formula	system	theory	remark	result
clean (110) surface of tungsten	tetrakis(tert-butoxo)hafnium adsorbed on a full inhibitor layer of bis(dimethylamino)dimethylsilane (bound by SiMe2(NMe2)2 → SiC4H12N* + C2H6N*; 1.3 per nm²), simulation cell cross-section 1.48 nm²	transition-state theory on r²SCAN+rVV10	not checked against measurements; with estimated vibrations	log10 of the rate coefficient for molecular desorption in s⁻¹ at 150 °C 11.2
methylated amorphous SiO<sub>2</sub> with 2.8 Si-CH<sub>3</sub>/nm² and 1.4 OH/nm² (model of SiOCH)	HfCl4 adsorbed on a full inhibitor layer of (dimethylamino)trimethylsilane (bound by SiMe3(NMe2) + H* → SiC3H9* + C2H7N; 0.7 per nm²), simulation cell cross-section 1.45 nm²	transition-state theory on ωB97M-V//r²SCAN+rVV10	not checked against measurements; one patch of a glass that a learned potential made; the slab may have a lower form; with estimated vibrations	log10 of the rate coefficient for molecular desorption in s⁻¹ at 150 °C 11.9; log10 of the rate coefficient for molecular desorption in s⁻¹ at 250 °C 12.8
clean (0001) surface of ruthenium	pentakis(dimethylamido)tantalum adsorbed on a full inhibitor layer of acetic acid (bound by AcOH → C2H3O2* + ½ H2; 7.6 per nm²), less one molecule per cell,, simulation cell cross-section 1.57 nm²	transition-state theory on optB88-vdW//r²SCAN+rVV10	not checked against measurements; with estimated vibrations	log10 of the rate coefficient for molecular desorption in s⁻¹ at 150 °C 11.3; log10 of the rate coefficient for molecular desorption in s⁻¹ at 250 °C 12.9
clean TiN(100)	bis(ethylcyclopentadienyl)ruthenium adsorbed on a full inhibitor layer of trimethoxy(propyl)silane (bound by Si(nPr)(OMe)3 → SiC5H13O2* + CH3O*; 1.7 per nm²), simulation cell cross-section 1.78 nm²	transition-state theory on rev-vdW-DF2//r²SCAN+rVV10	not checked against measurements; its electronic state is in doubt; with estimated vibrations	log10 of the rate coefficient for molecular desorption in s⁻¹ at 150 °C 12.5
amorphous Si3N4 with 4.3 NH2 and 4.3 NH per nm², carrying the product of Ru(dmbd)(CO)3 → Ru(dmbd)(CO)2* + CO	H2 adsorbed, simulation cell cross-section 1.16 nm²	transition-state theory on r²SCAN+rVV10	not checked against measurements; one patch of a glass that a learned potential made; the slab has a lower form	log10 of the rate coefficient for molecular desorption in s⁻¹ at 450 °C 13.2
a-HfO<sub>2</sub> with a surface OH coverage of 6.7 per nm²	full inhibitor layer of benzaldehyde (bound by benzaldehyde → benzaldehyde*), surface cell area 1.19 nm², 0.8 molecules nm⁻²	transition-state theory on HSE06-D3(BJ)//r²SCAN+rVV10	r2SCAN+rVV10 missed its lab check on layers' densities and losses; one more molecule would fit; one patch of a glass that a learned potential made; this layer may not form	log10 of the rate coefficient for molecular desorption in s⁻¹ at 150 °C 2.3; log10 of the rate coefficient for molecular desorption in s⁻¹ at 250 °C 5.3; log10 of the rate coefficient for molecular desorption in s⁻¹ at 350 °C 7.4; log10 of the rate coefficient for molecular desorption in s⁻¹ at 450 °C 8.8
Si(110), with one H on each top Si atom	PH3 adsorbed, 1.25 nm² cell	transition-state theory on ωB97M-V//r²SCAN+rVV10	not checked against measurements	log10 of the rate coefficient for molecular desorption in s⁻¹ at 150 °C 12.5; log10 of the rate coefficient for molecular desorption in s⁻¹ at 250 °C 12.7; log10 of the rate coefficient for molecular desorption in s⁻¹ at 350 °C 12.8; log10 of the rate coefficient for molecular desorption in s⁻¹ at 450 °C 12.9
clean (111) surface of copper	H2 adsorbed on a full inhibitor layer of pyrrole (bound by pyrrole → C4H4N* + ½ H2; 4.0 per nm²), simulation cell cross-section 1.48 nm²	transition-state theory on rev-vdW-DF2//r²SCAN+rVV10	r2SCAN+rVV10 missed its lab check on layers' densities and losses	log10 of the rate coefficient for molecular desorption in s⁻¹ at 150 °C 12.2; log10 of the rate coefficient for molecular desorption in s⁻¹ at 250 °C 12.2; log10 of the rate coefficient for molecular desorption in s⁻¹ at 350 °C 12.2; log10 of the rate coefficient for molecular desorption in s⁻¹ at 450 °C 12.1
non-crystalline Al<sub>2</sub>O<sub>3</sub> with an areal fluorine density of 7.2 atoms nm⁻²	full inhibitor layer of aniline (bound by aniline → aniline*), surface cell area 1.11 nm², 0.9 molecules nm⁻²	transition-state theory on HSE06-D3(BJ)//r²SCAN+rVV10	r2SCAN+rVV10 missed its lab check on layers' densities and losses; one more molecule would fit; one patch of a glass that a learned potential made; the slab has a lower form	log10 of the rate coefficient for molecular desorption in s⁻¹ at 150 °C -5.3; log10 of the rate coefficient for molecular desorption in s⁻¹ at 250 °C -0.8; log10 of the rate coefficient for molecular desorption in s⁻¹ at 350 °C 2.2; log10 of the rate coefficient for molecular desorption in s⁻¹ at 450 °C 4.4